According to HSE06 hybrid DFT, (Ca, Ta)-codoped w-GaN with Ca on 25% and Ta on 12.5% of cation sites (σ = 0, monodomain, single SQS configuration, Ga30Ca12Ta6N48) (remark: the same calculation in r2SCAN+rVV10 missed its lab check; functionals disagree widely) has a piezoelectric coefficient d33 of 3.6 pm/V and a thin-film piezoelectric coefficient d33,f along c, substrate-clamped of 0.12 pm/V.
At the DFT (PBEsol) level, ZnO (wurtzite), Mg content 25% of cation sites (σ = 0, monodomain, single SQS configuration, Zn36Mg12O48) (remark: the same calculation in r2SCAN+rVV10 missed its lab check) shows a piezoelectric coefficient d33 of 13.7 pm/V, a piezoelectric coefficient d31 of -6.5 pm/V, a piezoelectric coefficient d15 of -12.2 pm/V and a thin-film piezoelectric coefficient d33,f along c, substrate-clamped of 6.79 pm/V.
According to HSE06 hybrid DFT, Al0.75Sc0.25N (wurtzite), Ga content 50% of cation sites (σ = 0, monodomain, single SQS configuration, Ga24Sc12Al12N48) (remark: the same calculation in r2SCAN+rVV10 missed its lab check) has a piezoelectric coefficient d33 of 9.5 pm/V, a piezoelectric coefficient d31 of -3.8 pm/V, a piezoelectric coefficient d15 of -2.9 pm/V and a thin-film piezoelectric coefficient d33,f along c, substrate-clamped of 6.11 pm/V.
According to r²SCAN+rVV10, wurtzite AlN with Mg on 6.25% of the cation sites and compensating vacancies on 2.08% of the N sites (stress-free, one quasi-random Al45Mg3N47 cell, single domain) (remark: this method missed its lab check) has a piezoelectric coefficient d33 of 6.4 pm/V, a piezoelectric coefficient d31 of -2.5 pm/V, a piezoelectric coefficient d15 of -3.0 pm/V and a thin-film piezoelectric coefficient d33,f along c, substrate-clamped of 4.82 pm/V.
At the HSE06 hybrid DFT level, GaN (wurtzite), In content 33.3% of cation sites (σ = 0, monodomain, single SQS configuration, Ga32In16N48) (remark: the same calculation in r2SCAN+rVV10 missed its lab check) shows a piezoelectric coefficient d33 of 4.0 pm/V, a piezoelectric coefficient d31 of -2.0 pm/V, a piezoelectric coefficient d15 of -4.1 pm/V and a thin-film piezoelectric coefficient d33,f along c, substrate-clamped of 2.79 pm/V.
According to DFT (PBEsol), Al0.83Sc0.17N (wurtzite), Lu content 12.5% of cation sites (σ = 0, monodomain, single SQS configuration, Al34Sc8Lu6N48) (remark: the same calculation in r2SCAN+rVV10 missed its lab check) has a piezoelectric coefficient d33 of 21.8 pm/V, a piezoelectric coefficient d31 of -8.2 pm/V, a piezoelectric coefficient d15 of -2.9 pm/V and a thin-film piezoelectric coefficient d33,f along c, substrate-clamped of 11.70 pm/V.
According to HSE06 hybrid DFT, Pca21-phase HfO2 doped with 6.25% La and 3.12% Ce (cation-site basis) and containing 1.56% compensating O vacancies (O-site basis) (at zero stress, single quasirandom Hf29La2CeO63 supercell without domain walls, tensor axes: 1 long axis, 3 along P (P = 0 in fluorite)) (remark: not checked against measurements) has a piezoelectric coefficient d33 of -2.2 pm/V, a piezoelectric coefficient d31 of -4.2 pm/V, a piezoelectric coefficient d32 of -1.5 pm/V, a piezoelectric coefficient d15 of -4.8 pm/V, a piezoelectric coefficient d24 of 5.6 pm/V and a thin-film piezoelectric coefficient d33,f along c, substrate-clamped of -3.76 pm/V.
According to r²SCAN+rVV10, AlN (wurtzite), Er content 33.3% of cation sites (σ = 0, monodomain, single SQS configuration, Al32Er16N48) (remark: this method missed its lab check) has a piezoelectric coefficient d33 of 16.7 pm/V, a piezoelectric coefficient d31 of -7.1 pm/V, a piezoelectric coefficient d15 of -4.6 pm/V and a thin-film piezoelectric coefficient d33,f along c, substrate-clamped of 9.02 pm/V.